- CuV₆O₁₅ in No. 2: DFT (r2SCAN) E_form -2.4 eV/atom
- Gd₃Bi₀.₇₅Sb₀.₂₅O₃ in No. 12, randomly mixed alloy: DFT (r2SCAN) E_form -3.0 eV/atom